DFT results

Task: estimate the PBEsol result for Pb3SSe2 (space group P-3m1, no. 164).
Answer: elastic constant C33 80.30 GPa, elastic constant C44 49.07 GPa, Poisson's ratio (Hill average) 0.265, longitudinal speed of sound in a polycrystal 3.450 km/s, transverse speed of sound in a polycrystal 1.950 km/s and elastic Debye temperature 214.0 K

Q: What does PBEsol give for LiPbN (space group P42/mmc)?
A: The elastic constant C33 is 118.8 GPa and the elastic constant C44 is 1.80 GPa.

Q: What does PBEsol give for BeCdSeTe (space group P3m1, no. 156)?
A: The elastic constant C33 is 122.8 GPa, the elastic constant C44 is 19.30 GPa, the Poisson's ratio (Hill average) is 0.309, the longitudinal speed of sound in a polycrystal is 3.974 km/s, the transverse speed of sound in a polycrystal is 2.088 km/s and the elastic Debye temperature is 237.8 K.

In the lab, ZnO (P63mc) shows a C33 of 211 GPa, a C44 of 42.5 GPa (hexagonal (6mm), single crystal), a Poisson's ratio of 0.358 (single crystal), a longitudinal speed of sound of 6.4 km/s (zincite), a transverse speed of sound of 2.84 km/s (293 K) and a Debye temperature of 416 K (wurtzite, calorimetric, low-temperature limit).
Task: estimate the LDA result for wurtzite zinc oxide (space group P6_3mc, no. 186).
Answer: elastic constant C33 233.9 GPa, elastic constant C44 35.62 GPa, Poisson's ratio (Hill average) 0.382, longitudinal speed of sound in a polycrystal 6.012 km/s, transverse speed of sound in a polycrystal 2.627 km/s and elastic Debye temperature 391.1 K

Q: What does PBEsol give for BaPbSn2O6 (space group P4/mmm, no. 123)?
A: The elastic constant C33 is 287.6 GPa, the elastic constant C44 is 84.64 GPa, the Poisson's ratio (Hill average) is 0.259, the longitudinal speed of sound in a polycrystal is 5.824 km/s, the transverse speed of sound in a polycrystal is 3.322 km/s and the elastic Debye temperature is 457.8 K.

Q: What does PBEsol give for InGaNAs (space group R3m, no. 160)?
A: The elastic constant C33 is 179.2 GPa and the elastic constant C44 is 31.14 GPa.

Q: What does WC give for CaMg2As2 (space group P-3m1, no. 164)?
A: The elastic constant C33 is 87.93 GPa, the elastic constant C44 is 42.72 GPa, the Poisson's ratio (Hill average) is 0.214, the longitudinal speed of sound in a polycrystal is 5.522 km/s, the transverse speed of sound in a polycrystal is 3.330 km/s and the elastic Debye temperature is 384.3 K.

Task: estimate the LDA result for ordered In0.5Ga0.5N (space group P3m1, no. 156).
Answer: elastic constant C33 318.3 GPa, elastic constant C44 59.12 GPa, Poisson's ratio (Hill average) 0.304, Vickers hardness (empirical estimate) 10.73 GPa, longitudinal speed of sound in a polycrystal 6.139 km/s and transverse speed of sound in a polycrystal 3.256 km/s